* GeP (#12): r2SCAN+rVV10 exfoliation energy 18.4 meV/Å^2, energy cost per atom of exfoliating a layer 60 meV/atom, monolayer ionization energy 5.94 eV, single-layer electron affinity 3.96 eV
* gallium arsenide (GaAs), Te–N complex (Te_As–N_As): r2SCAN (remark: the host may rearrange around N_As–Te_As(-1); at or just beyond a band edge in HSE06) trap level E_t − E_v (+/-) 1.09 eV
* Bi3In4S10 (P-1), As on S's site, site 2i at 0.37 0.52 0.9: HSE06 trap level E_t − E_v (3+/-) 0.53 eV, trap depth E_c − E_t (3+/-) 1.05 eV
* CaPtO3 (Cmcm), (130) surface, ending in CaO over 2 O, from the bulk band edges: r2SCAN EA 2.67 eV
* strontium titanium iridium oxide (Sr4Ti3IrO12) (#83), (110)-oriented surface, terminated by 2 O over Ti3IrO4, from the bulk band edges: r2SCAN ionization energy 5.26 eV
* anatase TiO2 (I41/amd), N on O's site next to Y on Ti's site: r2SCAN (remark: N_O–Y_Ti(+6) may not be converged; the host may rearrange around N_O–Y_Ti(+6); the host may rearrange around N_O(+7); N_O(+7) may not be converged) complex binding energy (N_O (q = +7) + Y_Ti (q = -1) ⇌ (N_O-Y_Ti) (q = +6), positive if bound) 0.23 eV
* sodium manganese oxide (Na14Mn2O9) (#147), (10-10)-oriented surface, terminated by Na2MnO2 over NaO, from the bulk band edges: HSE06 EA 1.39 eV
* matlockite-type NdOCl, Mg at the Nd position: r2SCAN with HSE06 band edges (remark: further charges may be stable) non-4f unpaired-electron count for net charge +2 1, non-4f unpaired-electron count for net charge 0 1, non-4f unpaired-electron count for net charge -1 0.00
* cesium thulium zinc selenide (CsTmZnSe3) (#63), Cs on the Tm site: r2SCAN+rVV10 with HSE06 band edges (remark: further charges may be stable) zero-phonon line energy E_ZPL for capture of an electron by the defect with charge -1 1.82 eV, reorganisation energy λ for electron capture by a centre of charge -1 0.61 eV, average vibrational quantum for electron capture by a centre of charge -1 17 meV, lower limit on the Huang–Rhys factor for electron capture by a center of charge -1 37.0, classical activation energy for non-radiative electron capture by a centre of charge -1 0.59 eV, E_em (radiative e⁻ capture, initial charge -1) 1.21 eV
* Al4B6O15 (#146), Ni at the Al position, site at 0 0 0, multiplicity 3, Wyckoff letter a: r2SCAN with HSE06 band edges spectral width of the emission at T = 300 K (e⁻ capture, initial q = 0) 0.84 eV
* lanthanum bismuth oxide (LaBiO4) (#14), neutral vacant Bi site, bismuth chemical potential at its upper limit: r2SCAN E_form 7.16 eV
* (CoxCu1−x)2MnSn (x = 0.75) (#225), random alloy: r2SCAN ΔH_f -0.10 eV per atom
* barium tin phosphide (Ba3Sn2P4) (#14), Ge at the P position, 4e site, x = 0.47, y = 0.07, z = 0.28, in the growth limit that most favours the defect: r2SCAN+rVV10 with HSE06 band edges formation energy (E_F = E_g/2) 0.88 eV
* C18H14CuN8 (#2), (010)-oriented surface, terminated by N over C (out of CH), N, H, H, C, C, H (out of CH), C, C, CNH, H, C and C: r2SCAN+rVV10 perpendicular relaxation of the outermost nitrogen atoms away from the slab's central plane -4.41 Å
* BaGeF6 (#166), O at the F position: r2SCAN with HSE06 band edges number of singly occupied orbitals in the +2 charge state 1, number of singly occupied orbitals in the +1 charge state 0.00, number of singly occupied orbitals in the 0 charge state 1, number of singly occupied orbitals in the -1 charge state 0.00
* 24R-SiC (#160), (11-20)-oriented surface, terminated by SiC over SiC: r2SCAN calculated band gap energy at the crystal face 0.92 eV
* SrMgSbF (P4/nmm), F vacancy: r2SCAN with HSE06 band edges trap level E_t − E_v (+/0) 1.23 eV, trap depth E_c − E_t (+/0) 0.46 eV
* O3-NaTiS2, (10-11)-oriented surface, terminated by a half-occupied layer of Na over S: r2SCAN perpendicular relaxation of the outermost sodium atoms away from the slab's central plane 0.02 Å
* ordered W0.5Mo0.5S2 (#164), vacant Mo site: r2SCAN+rVV10 with HSE06 band edges spectral width of the emission at T = 300 K (e⁻ capture, initial q = -1) 0.24 eV
* MnFe5 intermetallic (#38), (102)-oriented surface, terminated by Fe over Fe and 2 Fe and, on the other side, terminated by MnFe over 2 Fe: r2SCAN γ_avg 2.34 J/m2, mean direction-averaged surface stress (tensile positive) -0.3 N/m
* sinoite (Si2ON2): r2SCAN energy above hull (E_hull) 0.0 meV/atom, cohesive energy 6.18 eV per atom, ρ_calc 2.80 g/cm³ [experiment: density 2.8 g/cm³ (theoretical (fully dense) density)]
* K2CdO2 (Pbcn), K vacancy: HSE06 (remark: further charges may be stable) trap level E_t − E_v (0/-) 0.61 eV, trap depth E_c − E_t (0/-) 2.12 eV
* Ba8AgN2 (C2/m), (001) surface, ending in half a plane of Ag over 3 Ba: r2SCAN+rVV10 work function φ 2.52 eV
* Sr2MnTe2F2 (P-4m2), (201) surface, ending in Mn over Te, Sr, half a plane of F and Te, from the bulk band edges: r2SCAN ionization energy 4.17 eV
* indium selenide (In2Se5) (#87), (101)-oriented surface, terminated by Se over In, Se and Se: r2SCAN+rVV10 E_surf 0.44 J/m2
* CaPdPb intermetallic (#189), (10-10)-oriented surface, terminated by Ca over Pd: r2SCAN E_surf 0.88 J/m2
* barium strontium iridium oxide (Ba3SrIrO6) (#167), (02-21)-oriented surface, terminated by O over BaSrO (out of BaSrO2) and O, from the bulk band edges: HSE06 EA 1.76 eV
* AgGaSiSe4 (I-4), Si on Ga's site, in the growth that favours it most: r2SCAN+rVV10 with HSE06 band edges (remark: further charges may be stable) formation energy (E_F = E_g/2) 0.73 eV
* CdTe, Sb migration by the interstitial mechanism, zinc-blende, charge +1: RPA+ on r2SCAN's orbitals (remark: The search reached its limit of time before it had tried every likely hop, so a lower path is likelier than usual; r2SCAN's gap at that k-point is only 0.37 eV in one structure, and the RPA is unsure at small gaps; this method missed its lab check) energy barrier for migration in three dimensions 0.59 eV
* KNaMoO2F4 (P4/nmm), (111) surface, ending in O over MoF3, from the bulk band edges: HSE06 EA 4.78 eV
* lead iodide (PbI2) (#166): r2SCAN+rVV10 exfoliation energy 11.3 meV/Å^2, energy cost per atom of exfoliating a layer 68 meV/atom, monolayer ionization energy 6.62 eV
* calcium tantalum oxide (Ca2Ta2O7) (#12), (021)-oriented surface, terminated by O over O: r2SCAN E_surf 0.88 J/m2